With r2SCAN ΔSCF, we obtain for a metal with a share of the trapped electrons at an O vacancy (charge 0) in amorphous InGaZnO4 of low density (4.75 g/cm³) (remark: not checked against measurements; a learned potential made the glass; some sites aren't minima in HSE06; some sites include a lasting rearrangement of the glass) a mean Ga 2p core-level binding-energy shift over 16 Ga sites (relative to the Ga mean in the defect-free film) of -0.44 eV, a Ga 2p BE shift vs. the defect-free film's Ga mean (lowest of 16 Ga sites) of -0.93 eV, a Ga 2p core-level binding energy shift relative to the Ga average in the defect-free film (maximum over 16 sites where the atom is Ga) of -0.04 eV, a 1σ width of the Ga 2p core-level shift (CLS) distribution for the 16 sites where that species is Ga of 0.30 eV, a mean In 3d core-level binding-energy shift over 32 In sites (relative to the In mean in the defect-free film) of -0.25 eV and an In 3d BE shift vs. the defect-free film's In mean (lowest of 32 In sites) of -1.04 eV.